formula; space group; case; theory; remark; density of states within about 0.2 eV of the Fermi level [states/eV per atom]
Ni2InGa2; -; thin (10-10)-oriented layer, about 11 Å thick (on the ordered crystal's own axes), with Pb for the outermost Ga; DFT-r2SCAN; -; 0.529
(11-20) rhombohedral CuInSn surface; R-3m, No. 166; 4.5 Å film; DFT-HSE06; doubtful; 0.338